Calculated properties

Within VASP (PBEsol with hybrid band edges), WS2, doped with 10^19.7 cm⁻³ Nb, grown at 800 °C with anion share 1 is found to have a log10 of the holes per cm³ of 18.52, an acceptor level of 0.186 eV, a log10 of the solubility per cm³ of 20.35 and a supersaturation of -0.343 eV.
tetragonal intermetallic ReGa in P4/nmm, tetragonal was studied in DFT (PBE), where its energy of formation equals -0.01 eV/atom.
half-Heusler MnIrSb in F-43m, cubic was studied in r2SCAN meta-GGA, where its energy of formation equals -0.39 eV/atom.
Within r2SCAN meta-GGA, trigonal calcium beryllium phosphide CaBe₂P₂ in P-3m1, trigonal is found to have a volume of 16.0 Å³/atom.
Within r2SCAN meta-GGA, Sc2Rh3Si5 in P4/mnc is found to have a volume of 15.0 Å³/atom.
Cu: the Cu(100) surface with 1 O and 1 H added, structure 068dbc was studied in our DFT code (PBEsol), where its energy from the start equals -0.22 eV.
Within r2SCAN meta-GGA, a (021)-oriented surface of orthorhombic intermetallic Ba₂Pt₂Ag in Cmce, orthorhombic is found to have a surface energy of 0.62 J/m2.
Within r2SCAN meta-GGA, cubic intermetallic Y₂NiRu in Fm-3m, cubic is found to have a largest atomic moment of 0.51 μB, a magnetisation of 0.06 T, a size of the spin polarisation at Fermi level of 5 % and a lead of parallel spins over the best other order of 3 meV per magnetic atom.
Within VASP (RPBE), the Pd₃Au/Pd(111) system at a strain of +1% and a temperature of 250 °C is found to have a lowest exchange energy with the second layer of 0.35 eV, a CO adsorption energy of -1.63 eV, a M-CO stretch of atop CO of 435 cm⁻¹ and a C-O stretch of atop CO of 2066 cm⁻¹.
Within DFT (PBEsol), alpha-LiErO₂ is found to have a PBEsol gap of the bands other than f, at the valence in the Hubbard-I limit of 4.1 eV.
Within r2SCAN+rVV10, cubic intermetallic LiLa₂Os in Fm-3m, cubic is found to have a volume of 23.6 Å³/atom.
Within r2SCAN+rVV10, the (01-11) surface of BaTlGeH in P3m1 (remark: may be polar) is found to have a surface energy of 0.79 J/m2.
Within r2SCAN meta-GGA, hexagonal lanthanum rhodium phosphide LaRh₆P₄ in P-6, hexagonal is found to have a density of 9.08 g/cm³, an energy above competing phases of 78 meV/atom, a cohesive energy of 5.50 eV/atom and a states at Fermi level of 0.43 per eV per atom.
Li2SnTe3 in C2/m was studied in HSE06 hybrid DFT, where its calculated least direct gap equals 0.43 eV.
The hydrogen interstitial (Hᵢ) in cubic Laves phase lanthanum dialuminide in Fd-3m, cubic was studied in r2SCAN meta-GGA, where its binding energy of one added H atom equals -0.13 eV, its volume that one added H atom takes up equals 2.9 Å³ and its change of the cell's net moment with one H atom added equals 0.00 μB.
Within r2SCAN meta-GGA, monoclinic scandium oxyfluoride is found to have a shear modulus of 69 GPa and a Young's modulus of 180 GPa.